| Compound | Space group | Functional | Result |
|---|---|---|---|
| Tl3SBr | C2/m | r2SCAN+rVV10 | mean net atomic charge of Tl from Bader analysis 0.55 e; mean net atomic charge of S from Bader analysis -0.97 e; mean net atomic charge of Br from Bader analysis -0.67 e |
| C₇H₈Cu₂N₁₆ | P-1 | r2SCAN+rVV10 | mean net atomic charge of Cu from Bader analysis 1.11 e; mean net atomic charge of C from Bader analysis 0.36 e; mean net atomic charge of N from Bader analysis -0.37 e; mean net atomic charge of H from Bader analysis 0.14 e |
| Ag₂InPaI₈ | P-1 | r2SCAN+rVV10 | mean net atomic charge of Ag from Bader analysis 0.35 e; mean net atomic charge of In from Bader analysis 0.69 e; mean net atomic charge of Pa from Bader analysis 2.11 e; mean net atomic charge of I from Bader analysis -0.44 e |
| BaNiAs2 | Cmcm | r2SCAN | mean net atomic charge of Ba from Bader analysis 1.27 e; mean net atomic charge of Ni from Bader analysis 0.00 e; mean net atomic charge of As from Bader analysis -0.64 e |
| TiIrCuGa | F-43m | r2SCAN | mean net atomic charge of Ti from Bader analysis 1.49 e; mean net atomic charge of Ir from Bader analysis -1.69 e; mean net atomic charge of Cu from Bader analysis -0.16 e; mean net atomic charge of Ga from Bader analysis 0.37 e |
| La₃YSe₄ | Cmmm | r2SCAN+rVV10 | mean net atomic charge of La from Bader analysis 1.50 e; mean net atomic charge of Y from Bader analysis 1.75 e; mean net atomic charge of Se from Bader analysis -1.57 e |
| ordered Cs₀.₂₅Li₀.₇₅Cl | Cmcm | r2SCAN | mean net atomic charge of Cs from Bader analysis 0.86 e; mean net atomic charge of Li from Bader analysis 0.91 e; mean net atomic charge of Cl from Bader analysis -0.90 e |
| Y2Ni3P | Fmmm | r2SCAN | mean net atomic charge of Y from Bader analysis 1.73 e; mean net atomic charge of Ni from Bader analysis -0.76 e; mean net atomic charge of P from Bader analysis -1.18 e |
| CrNi₃Rh₄ | Pmma | r2SCAN | mean net atomic charge of Cr from Bader analysis 0.98 e; mean net atomic charge of Ni from Bader analysis 0.13 e; mean net atomic charge of Rh from Bader analysis -0.34 e |
| Ac₂HgOsO₈ | C2/m | r2SCAN | mean net atomic charge of Hg from Bader analysis 0.94 e; mean net atomic charge of Ac from Bader analysis 2.37 e; mean net atomic charge of Os from Bader analysis 2.96 e; mean net atomic charge of O from Bader analysis -1.08 e |
| LaYSc₂ | Cmmm | r2SCAN | mean net atomic charge of La from Bader analysis 0.01 e; mean net atomic charge of Y from Bader analysis 0.65 e; mean net atomic charge of Sc from Bader analysis -0.33 e |
| RbScW₂O₈ | P-3m1 | r2SCAN | mean net atomic charge of Rb from Bader analysis 0.90 e; mean net atomic charge of Sc from Bader analysis 2.21 e; mean net atomic charge of W from Bader analysis 2.96 e; mean net atomic charge of O from Bader analysis -1.13 e |